First-principles data

Task: estimate the DFT-r2SCAN result for C on Si's site near the interface of SiO2 on the polar faces of 4H-SiC (3.2 Å into the 4H-SiC from interface 1, the Si face, (0001), of 4H-SiC against SiO2, at a site bonded to 4 C) (remark: one site in one model; shallow levels aren't counted).
Answer: energetically favoured defect charge q throughout the energy gap of 4H-SiC 0.00 e